DFT results

Calculations on EuB2O3F2 in P31m with r2SCAN (remark: the magnetic order is undecided) yield a magnetization M of 0.88 μB/atom.
With r2SCAN, we obtain for AgIn in Pnma a magnetization M of 0.00 μB/atom.
Calculations on Rb₃TaSe₅ in P6₃/m with r²SCAN+rVV10 yield a magnetization M of 0.00 μB/atom.
With r2SCAN, we obtain for Y₂RuGa₃ in Cmcm a magnetization M of 0.00 μB/atom.
With r²SCAN+U, we obtain for Li₄V₃O₈ in R3̄m a magnetization M of 0.00 μB/atom.
With PBE, we obtain for Y₂RuIrGa₂ in Pmc2₁ a magnetization M of 0.00 μB/atom.
Calculations on PbF₄ in I4₁/a with PBE yield a magnetization M of 0.00 μB/atom.
Calculations on Ba₄OI₆ in P6₃mc with r²SCAN+rVV10 yield a magnetization M of 0.00 μB/atom.